First-principles data

clean CoSi2(111) with the surface stacking sequence Si/Co/Si, surface Co atom (bonded to 7 Si, and to Si of the adsorbate; 0.4 Å below the adsorbate-free surface's top heavy atom) beside reacted SiH3(NiPr2) (split into C6H16NSi (on Co and Si) and H (on Co and Si)), adsorbed at an areal density of 0.91/nm² | RPBE ΔSCF on r²SCAN+rVV10 geometries (remark: its lab check passed, but had no case like this; other products may be lower) | cobalt 2p3/2 core-electron binding energy shift (ΔCEBE) from the same level in the substrate: 0.11 eV
adsorbate-free Co (0001) facet, surface Co atom (bonded to 9 Co, and to 2 C and Ru of the adsorbate; level with the adsorbate-free surface's top heavy atom) beside the adsorbed product of the step Ru(dmbd)(CO)3 → Ru(dmbd)(CO)2* + CO* (dmbd = 2,3-dimethylbutadiene), adsorbed at an areal density of 1.19/nm² | RPBE ΔSCF on r²SCAN+rVV10 geometries (remark: its lab check passed, but had no case like this; the product may have lower forms; about the mean of a spin-split line) | cobalt 2p3/2 core-electron binding energy shift (ΔCEBE) from the same level in the substrate: -0.07 eV